First-principles data

Formula & Symmetry & System & Functional & Remark & Result \\
\hline
ordered Ti5Al0.5Ga0.5 & C2/m & - & WC & - & density of states within about 0.4 eV of the Fermi energy 1.309 states/eV per atom \\
PdPtMg4Ge2 & P-6m2 & - & MS-B86bl & - & density of states within about 0.2 eV of the Fermi energy 0.239 states/eV per atom \\
CrTiC & R3m & (11-20) slab, 10.3 Å thick & DFT-LDA & doubtful: it includes the strain energy of another functional's geometry & γ_surf 3.25 J/m² \\
Al3LaSi & I4mm & neutral vacancy on the Al sublattice (4-fold site), 25-atom host supercell & r2SCAN+rVV10 & - & density of states within about 0.4 eV of the Fermi energy 0.440 states/eV per atom \\
Al2CuAg3 & P3m1 & Zn replacing Al (site 2 of 2), 1/8 substitution & PET-OMat-S (machine-learned potential) & - & substitution energy E_sub -0.02 eV \\
Sn2SrCs2Se4 & C2/m & - & HISS & - & calculated electronic band gap 1.35 eV \\
In3AlAsSb3 & Cm & - & DFT (PBEsol) & - & polycrystalline longitudinal sound velocity 3.849 km/s; polycrystalline transverse sound velocity 2.098 km/s; elastic Debye temperature θD 220.6 K \\
Sr2As & I4/mmm & - & BEEF-vdW & doubtful: it includes the strain energy of another functional's geometry & E_form -0.88 eV atom⁻¹ \\
InScSr & P4/nmm & - & PET-OMAD-S (machine-learned potential) & - & min. optical phonon freq. at Γ (imag. as negative) 79.12 cm-1 \\
Ba2CuZn3Sn4 & P-4m2 & - & GAM & - & density of states within about 0.4 eV of the Fermi energy 0.323 states/eV per atom \\
LuY7AsP3Te4 & C2 & middle impurity pair & hybrid DFT (HSE06) & - & density of states within about 0.4 eV of the Fermi energy 0.305 states/eV per atom \\
Co2AgSn4 & R-3m & (10-11) surface, 10.7 Å film & HISS & doubtful: it includes the strain energy of another functional's geometry & γ_surf 1.07 J/m² \\
La3Si2CO9F3 & Amm2 & - & DFT (r2SCAN) & - & average distance from Si to its 3 nearest neighbors 1.627 angstrom \\
Zr2PbBaO6 & Cm & S replacing O (site 4 of 4), 1/18 substitution & MACE-MPA-0+D3(BJ) (machine-learned potential) & doubtful & substitution energy E_sub 3.31 eV \\
Ga3InP3Sb & P3m1 & - & DFT (r2SCAN) & - & lattice parameter a 4.048 angstrom; c lattice constant 13.36 angstrom \\
Mg2CdTe3 & Cc & (010) surface, 6.8 Å film & DFT (PBEsol) & - & ionization potential 5.64 eV \\
NbLaBa2O6 & C2/m & Ag replacing Nb, 1/4 substitution & MACE-MPA-0 (machine-learned potential) & - & substitution energy E_sub 11.04 eV \\
WSTe & Amm2 & - & DFT (r2SCAN) & - & calculated electronic band gap 0.00 eV \\
PbSn3 & I-42d & - & PBEsol+SOC & - & density of states within about 0.4 eV of the Fermi energy 0.506 states/eV per atom; enthalpy of mixing ΔH_mix with respect to pure I41/amd tin and I41/amd lead 16.84 meV atom⁻¹ \\
MgLaZnIn2 & I-4m2 & (100) surface, 9.0 Å film & DFT (r2SCAN) & - & workfunction 3.23 eV \\
Pd9Ta2Mg & P4/mmm & neutral interstitial N, 24-atom host supercell, chemical potentials taken from the elemental phases & PET-MAD-S 1.6 (machine-learned potential) & - & energy of formation 0.66 eV \\
Zn4Cd4Se7Te & Pm & neutral antisite Te on the Cd sublattice (site 2 of 4), 32-atom host supercell, chemical potentials taken from the elemental phases & hybrid DFT (HSE06) & - & energy of formation 3.19 eV \\
InCu2 & Fd-3m & - & hybrid DFT (HSE06) & doubtful & density of states within about 0.4 eV of the Fermi energy 0.235 states/eV per atom \\
Ni3Sr2 & P-3m1 & - & r2SCAN+rVV10 & doubtful: it includes the strain energy of another functional's geometry & E_form -0.02 eV atom⁻¹ \\
CuAg6Au5 & Immm & neutral vacancy on the Au sublattice (site 3 of 3), 36-atom host supercell & optPBE-vdW & - & density of states within about 0.4 eV of the Fermi energy 0.274 states/eV per atom \\
IrCs2Cl4Br2 & I4/mmm & (100) slab, 3.7 Å thick & DFT (r2SCAN) & - & ionization potential 6.11 eV \\
NiFe5B6 & Amm2 & - & DFT (PBEsol) & - & lattice parameter a 9.068 angstrom; b-axis length 2.796 angstrom; c lattice constant 7.286 angstrom \\
Mg2GeO4 (magnesium orthogermanate) & Pbam & (010) slab, 18.0 Å thick & DFT (PBEsol) & - & EA 3.23 eV \\
Mg2Cd2S3Se & Cm & - & DFT-LDA & doubtful & reciprocal of the direction-averaged inverse hole effective mass 0.462 m_e \\
CaLa2Pd & Pnma & - & hybrid DFT (HSE06) & - & density of states within about 0.4 eV of the Fermi energy 0.856 states/eV per atom \\
InLa7 & Fm-3m & Ga replacing In, 1/4 substitution & hybrid DFT (HSE06) & - & substitution energy E_sub 0.37 eV \\
MnRuIrGe & F-43m & - & PET-OMat-S (machine-learned potential) & - & bulk modulus 219 GPa \\